1. Cu2AsSeS2 (Cmc21): r2SCAN meta-GGA nearest neighbours (Cu–S) 2.26 Å, nearest neighbours (As–S) 2.31 Å, nearest neighbours (As–Se) 2.38 Å
2. Au15Pt (P-6m2): r2SCAN meta-GGA nearest neighbours (Au–Au) 2.86 Å, nearest neighbours (Pt–Au) 2.88 Å
3. NaTbSeS (R3m): r2SCAN meta-GGA nearest neighbours (Tb–S) 2.77 Å, nearest neighbours (Tb–Se) 2.87 Å, nearest neighbours (Na–S) 2.96 Å
4. ZnZr (Pnma): r2SCAN meta-GGA nearest neighbours (Zn–Zn) 2.76 Å, nearest neighbours (Zr–Zn) 2.78 Å
5. PtSrSbO6 (P312): r2SCAN meta-GGA nearest neighbours (Pt–O) 1.98 Å, nearest neighbours (Sb–O) 2.00 Å, nearest neighbours (Sr–O) 2.53 Å
6. Ba2ScRhO6 (Fm-3m): r2SCAN meta-GGA nearest neighbours (Rh–O) 1.97 Å, nearest neighbours (Sc–O) 2.10 Å, nearest neighbours (Ba–O) 2.87 Å
7. NiHf6Te2 (P-62m): r2SCAN meta-GGA nearest neighbours (Hf–Ni) 2.57 Å, nearest neighbours (Hf–Te) 2.95 Å
8. Pu3PbK4O12 (R-3): r²SCAN+U nearest neighbours (Pu–O) 1.91 Å, nearest neighbours (Pb–O) 2.42 Å, nearest neighbours (K–O) 2.85 Å